Computed values

At the r²SCAN-L level, hexagonal YGe2 (#191) shows a D(E) averaged from about 0.2 eV below to about 0.2 eV above EF of 0.481 states/eV per atom and an average band velocity magnitude at EF of 6.690 10⁵ m/s. According to GGA-PBEsol, orthorhombic PbSnSi (#44) has a D(E) averaged from about 0.2 eV below to about 0.2 eV above EF of 0.206 states/eV per atom. According to GGA-PBEsol, hexagonal ZnSc3C (#176) (fixed Sc3ZnO cell) has a D(E) averaged from about 0.2 eV below to about 0.2 eV above EF of 0.677 states/eV per atom. At the MS1 level, tetragonal GaAg3Ca (#107) shows a D(E) averaged from about 0.2 eV below to about 0.2 eV above EF of 0.391 states/eV per atom. At the r²SCAN level, cubic GaTi3C (#221) shows a D(E) averaged from about 0.2 eV below to about 0.2 eV above EF of 0.568 states/eV per atom, a direction-averaged Drude plasma frequency of 3.067 eV and an orientationally averaged ρλ figure of merit of 15.89 10⁻¹⁶ Ω m². According to SCAN, Hf2N (P-3m1) has a D(E) averaged from about 0.2 eV below to about 0.2 eV above EF of 0.706 states/eV per atom and an average band velocity magnitude at EF of 3.363 10⁵ m/s. At the GGA-PBEsol level, rhombohedral V2TaC2 (#166) (fixed HfV2C2 cell) shows a D(E) averaged from about 0.2 eV below to about 0.2 eV above EF of 0.577 states/eV per atom. At the r²SCAN level, cubic Pt3Ni (#221) (fixed TaPt3 cell) shows a D(E) averaged from about 0.2 eV below to about 0.2 eV above EF of 1.394 states/eV per atom, an average band velocity magnitude at EF of 2.981 10⁵ m/s and a largest single-site spin moment (m_max) of 1.110 μ_B. At the DFT-LDA level, orthorhombic GaMn (#63) shows a D(E) averaged from about 0.2 eV below to about 0.2 eV above EF of 0.677 states/eV per atom, an average band velocity magnitude at EF of 3.291 10⁵ m/s, a spin polarization near the Fermi level of -18.12 % and a largest single-site spin moment (m_max) of 2.652 μ_B. According to r²SCAN+SOC, BaCaIr2Ge6 (Amm2) (at 9 GPa) has a D(E) averaged from about 0.2 eV below to about 0.2 eV above EF of 0.344 states/eV per atom. According to r²SCAN+SOC, tetragonal Ru3Mo2 (#139) (fixed V2Ru3 cell) has a D(E) averaged from about 0.2 eV below to about 0.2 eV above EF of 1.076 states/eV per atom. At the PBEsol+SOC level, tetragonal RuCaBa2Se6 (#87) shows a D(E) averaged from about 0.2 eV below to about 0.2 eV above EF of 0.701 states/eV per atom, a largest single-site spin moment (m_max) of 0.109 μ_B and a maximum absolute site-resolved orbital moment m_orb of 0.033 μ_B. According to BEEF-vdW, trigonal In3Ir2 (#164) has a D(E) averaged from about 0.2 eV below to about 0.2 eV above EF of 0.635 states/eV per atom, an isotropic shear modulus μ (Hill approximation) of 45.04 GPa, a Hill-averaged Young's modulus of 120.3 GPa, an elastic stiffness constant C11 of 179.3 GPa, an elastic stiffness constant C12 of 96.46 GPa and an elastic stiffness constant C13 of 80.90 GPa. According to HSE03, HfZrAg (P4/nmm) has a D(E) averaged from about 0.2 eV below to about 0.2 eV above EF of 0.729 states/eV per atom. At the OFR2 level, tetragonal Al3Pt2Pd (#123) shows a D(E) averaged from about 0.2 eV below to about 0.2 eV above EF of 0.309 states/eV per atom. At the TM level, cubic Mg3GeN (#221) shows a D(E) averaged from about 0.2 eV below to about 0.2 eV above EF of 0.562 states/eV per atom. At the HSE level, tetragonal VTa2 (#129) shows a D(E) averaged from about 0.2 eV below to about 0.2 eV above EF of 1.030 states/eV per atom. According to GGA-PBEsol, orthorhombic MoTiSi2 (#25) has a D(E) averaged from about 0.2 eV below to about 0.2 eV above EF of 0.456 states/eV per atom, an average band velocity magnitude at EF of 5.242 10⁵ m/s, an isotropic shear modulus μ (Hill approximation) of 81.33 GPa, a Hill-averaged Young's modulus of 211.5 GPa, a direction-averaged Drude plasma frequency of 5.348 eV and an orientationally averaged ρλ figure of merit of 10.79 10⁻¹⁶ Ω m². According to DFT-LDA, trigonal Cd3SeTe2 (#164) has a D(E) averaged from about 0.2 eV below to about 0.2 eV above EF of 0.410 states/eV per atom. According to r²SCAN, trigonal LaSr (#164) has a D(E) averaged from about 0.2 eV below to about 0.2 eV above EF of 1.329 states/eV per atom, a direction-averaged Drude plasma frequency of 2.039 eV, a basal-plane Drude plasma energy ħω_p of 1.967 eV, an intraband plasma energy for polarisation parallel to the c axis of 2.178 eV, an orientationally averaged ρλ figure of merit of 37.07 10⁻¹⁶ Ω m² and an in-plane ρ0 × λ (⊥ c) of 35.81 10⁻¹⁶ Ω m². According to HSE, Ni2Cu2Ge (P-3m1) has a D(E) averaged from about 0.2 eV below to about 0.2 eV above EF of 0.412 states/eV per atom. According to TPSS, tetragonal Al4V2Y (#139) (fixed YNb2Al4 cell) has a D(E) averaged from about 0.2 eV below to about 0.2 eV above EF of 0.627 states/eV per atom. According to SCAN, Mg3TaRh4 (R-3m) has a D(E) averaged from about 0.2 eV below to about 0.2 eV above EF of 0.296 states/eV per atom. According to r²SCAN, rhombohedral AuMg2N (#166) has a D(E) averaged from about 0.2 eV below to about 0.2 eV above EF of 0.166 states/eV per atom and an average band velocity magnitude at EF of 5.908 10⁵ m/s. According to HSE, cubic CuNi4La (#216) has a D(E) averaged from about 0.2 eV below to about 0.2 eV above EF of 0.513 states/eV per atom. According to vdW-DF-cx, tetragonal PtWZr6 (#139) (-1.6% strain applied along the [110] axis) has a D(E) averaged from about 0.2 eV below to about 0.2 eV above EF of 1.136 states/eV per atom. According to GGA-PBEsol, monoclinic AuPt4 (#12) has a D(E) averaged from about 0.2 eV below to about 0.2 eV above EF of 1.430 states/eV per atom. According to r²SCAN+rVV10, CrNi5 (Cmmm) has a D(E) averaged from about 0.2 eV below to about 0.2 eV above EF of 1.025 states/eV per atom, a spin polarization near the Fermi level of 5.07 % and a largest single-site spin moment (m_max) of 2.426 μ_B. According to r²SCAN, famatinite Cu3SbS4 (#121) has a D(E) averaged from about 0.2 eV below to about 0.2 eV above EF of 0.145 states/eV per atom. At the r²SCAN level, trigonal AlGa2BSb4 (#156) (+2% biaxial strain parallel to (0001), zero out-of-plane strain) shows a D(E) averaged from about 0.2 eV below to about 0.2 eV above EF of 0.038 states/eV per atom, a ΔE vs. the undeformed cell of 9.068 meV per atom and a half-trace of the in-plane stress tensor (compression negative) of 2.650 GPa. According to r²SCAN, tetragonal AlSnMg6 (#123) (fixed Mg6GaAl cell) (remark: doubtful: the k-mesh, or the interpolation on it, may be too coarse) has a D(E) averaged from about 0.2 eV below to about 0.2 eV above EF of 0.383 states/eV per atom. At the DFT-LDA level, tetragonal GaNaSi (#129) (remark: doubtful) shows a D(E) averaged from about 0.2 eV below to about 0.2 eV above EF of 0.130 states/eV per atom.